r²SCAN+rVV10 gives a single Pt adatom on Pt(111) (remark: the program warned about an electronic state) a distance to the closest Pt atom at the transition state for the easiest surface hop of 2.49 Å, an adatom height at the transition state of the easiest hop, relative to the clean surface's outermost atom of 1.88 Å, a Bader partial charge at the lowest-barrier hop's transition state of -0.03 e and an unsigned Hirshfeld spin moment of the adatom in the transition state for the easiest hop of 0.00 Bohr magnetons.
r²SCAN+rVV10 gives one Ru ad-atom on Ru(0001) covered by 1.0 ML of pseudomorphic Pt (remark: the added element's arrangement is assumed) a shortest distance to an Pt atom at the most stable adsorption site of 2.54 Å, a vertical distance above the outermost atom of the clean surface, at the minimum-energy site of 1.98 Å, a q_Bader at the most stable adsorption site of 0.52 e, an adatom local spin magnetic moment, magnitude, by Hirshfeld analysis at the energetically most favourable site of 3.01 Bohr magnetons and an E_hcp − E_fcc of -0.035 eV.